Formula & Symmetry & Case & Method & 50% thermal conductivity accumulation frequency at 100 nm grain size [cm^-1] & 90% thermal conductivity accumulation frequency at 100 nm grain size [cm^-1] \\
\hline
AlMnO$_3$ & P$\bar{1}$, no. 2 & calculated at 600 K & r2SCAN+U & 139 & 419 \\